Calculated properties

| Compound | Space group | Case | Method | Remark | Result | observed |
|---|---|---|---|---|---|---|
| GaAlO$_{3}$ | R-3c | - | PBEsol+D3(BJ) | doubtful: it includes the strain energy of another functional's geometry | formation energy -2.41 eV per atom | - |
| GeSi2O6 | C222 | +3.6% biaxial strain in the (100) plane | rigid-ion Morse (force field) | - | volume 15.4 Å³ per atom | - |
| SrPbSn$_{2}$O$_{6}$ | Amm2 | ε_[010] = -1.5%, uniaxial | DFT (PBE) | - | energy relative to the unstrained cell 1.946 meV/atom; uniaxial stress, positive in tension -2.819 GPa | - |
| GeS | R3m | - | rev-vdW-DF2 | without LO-TO splitting | highest zone-center phonon frequency 192 cm⁻¹ | - |
| ordered Cd$_{0.4}$Zn$_{0.6}$O | R3m | (10-10) in-plane biaxial strain of -1.5% | DFT (PBE) | doubtful: the gap is so narrow that the bands may be crossed or inverted | computed smallest direct gap 0.018 eV | Cd0.4Zn0.6O (alloy, wurtzite, P63mc): optical gap = 2.95 eV (direct, electrodeposited polycrystalline film, optical transmission) |
| WO$_{2}$Cl | P4/mmm | - | DFT (LDA) | - | density of states within about 0.2 eV of the Fermi level 0.337 states/eV per atom; mean Fermi velocity 6.428 10⁵ m/s | - |
| SrBaTi2O6 | P4/mmm | - | DFT (PBE) | doubtful | hole mass (harmonic mean over directions) 1.188 m_e | - |
| InGaPAs | R3m | - | PET-OMat-S (machine-learned potential) | - | volume 25.1 Å³ per atom | - |
| ordered CoGe$_{0.25}$Si$_{0.75}$ | Pm | - | DFT (PBEsol) | - | density 7.005 g/cm³; mean distance to the nearest neighbour 2.270 Å; lattice constant a 5.313 Å; lattice constant b 2.929 Å; lattice constant c 5.980 Å; β of the conventional cell 90.09 ° | - |
| SnGePCl | - | nanosheet, in-plane strain: +2.25%, biaxial | LAK | doubtful | hole mass (harmonic mean over directions) 0.406 m_e | - |
| Ag$_{4}$PdNiSn$_{2}$ | P-4m2 | - | SCAN | doubtful | density of states at the Fermi level 0.392 states/eV per atom | - |
| hexagonal YPdAl | P-62m | -2% biaxial strain in the (11-20) plane | DFT (PBE) | - | volume 19.8 Å³ per atom | - |
| α-LiGaO$_{2}$ | - | - | DFT (PBEsol) | - | lattice constant a 2.912 Å; lattice constant c 14.42 Å; density 5.111 g/cm³; mean distance to the nearest neighbour 2.035 Å | a = 2.911, c = 14.47 Å (α, trigonal); LiGaO2 (phase not stated): density = 4187 kg/m³ (single crystal, orthorhombic 2mm) |
| MnCo3 | R-3m | -1.5% biaxial strain in the (0001) plane | MEAM (force field) | - | energy relative to the unstrained cell 6.404 meV/atom; mean in-plane stress, positive in tension -6.239 GPa | - |
| ZnSn$_{3}$O$_{4}$ | I4mm | ε_[001] = +2%, uniaxial | PBE+D3(BJ) | - | static dielectric constant 15.9 | - |
| MnFeCo$_{3}$Ni$_{3}$ | P-4m2 | (001) in-plane biaxial strain of -1% | DFT (PBEsol) | - | net magnetic moment 1.39 μB per atom | - |